Computed values

## bare W(110), tetrakis(dimethylamido)hafnium adsorbed on a full inhibitor layer of 1,2,4-triazole (bound by triazole → C2H3N3*; 2.7 per nm²), less one molecule per cell,, 1.48 nm² cell
r²SCAN+rVV10 results
shortest distance from the molecule's Hf to an inhibitor's N: 2.45 Å
minimum N(molecule)–W(surface) distance: 2.26 Å
precursor Hf height above the top non-hydrogen atom of the undisturbed layer: 1.4 Å
sum of the Bader net atomic charges over the adsorbed molecule: -0.03 e

## bare Ru(0001), HfCl4 adsorbed on a full inhibitor layer of bis(dimethylamino)dimethylsilane (bound by SiMe2(NMe2)2 → SiC6H17N2* + ½ H2; 1.9 per nm²), 1.57 nm² cell
r²SCAN+rVV10 results
shortest distance from the molecule's Hf to an inhibitor's N: 2.40 Å
precursor Hf height above the top non-hydrogen atom of the undisturbed layer: 0.0 Å
sum of the Bader net atomic charges over the adsorbed molecule: -0.14 e

## Cu (111), bare, tetrakis(dimethylamido)hafnium adsorbed on a full inhibitor layer of 1,2,4-triazole (bound by triazole → C2H2N3* + ½ H2; 5.4 per nm²), 1.48 nm² cell
r²SCAN+rVV10 results
shortest distance from the molecule's Hf to an inhibitor's N: 2.33 Å
precursor Hf height above the top non-hydrogen atom of the undisturbed layer: 1.9 Å
sum of the Bader net atomic charges over the adsorbed molecule: 0.81 e